First-principles data

Formula, Symmetry, Functional, Remark, Density of electronic states g(E) within roughly 0.4 eV on either side of the Fermi level [states/eV per atom]
Cd3SSe2, P-3m1, optB88-vdW, doubtful, 0.147